Pd4Ag5Sn3 (space group P3m1), Bi atom occupying a Sn lattice site (BiSn) (next to 6 Ag and 6 Sn), 1 out of 12 / r2SCAN meta-GGA (remark: doubtful) / substitution energy E_sub 0.24 eV
GeO2 (space group Ama2), P atom occupying an O lattice site (PO) (site 2 of 3), 1 out of 24 / HSE06 hybrid DFT / substitution energy E_sub 4.18 eV
PbO2 (space group Pnma), Re atom occupying a Pb lattice site (RePb), 1 out of 8 / WC (remark: doubtful: it includes the strain energy of another functional's geometry) / substitution energy E_sub -4.62 eV
YGa2Sb (space group P4/mmm), Al atom occupying a Sb lattice site (AlSb), 1 out of 8 / r2SCAN meta-GGA / substitution energy E_sub 0.10 eV
In4PAs2Sb (space group P-4m2), Ge atom occupying a P lattice site (GeP), 1 out of 4 / r2SCAN meta-GGA / substitution energy E_sub 1.27 eV
RaSrNiWO6 (space group F-43m), S substituting for O, 1 in 24 / DFT (PBEsol) (remark: not the ground state) / substitution energy E_sub 3.60 eV
Hg2Zn3S5 (space group Cm), Al atom occupying a Zn lattice site (AlZn) (site 3 of 3), 1 out of 9 / r2SCAN meta-GGA / substitution energy E_sub 0.09 eV
BaSrPt (space group F-43m), Pd atom occupying a Pt lattice site (PdPt), 1 out of 8 / rev-vdW-DF2 (remark: doubtful: it includes the strain energy of another functional's geometry) / substitution energy E_sub 0.67 eV